Simulation summary

Compound	System	Functional	Remark	Change in adsorption energy from the clean surface (positive if weaker) [eV]
CHOH adsorbed on Mo(110) precovered with 10.7 F per nm²	1.12 nm² cell	RPBE//rev-vdW-DF2	the same calculation in rev-vdW-DF2 missed its lab check on clean surfaces; the layer rearranges into a higher form than its reference, and a lower one may exist; an adsorbed state may be short-lived; the layer has a lower arrangement that the search missed	0.14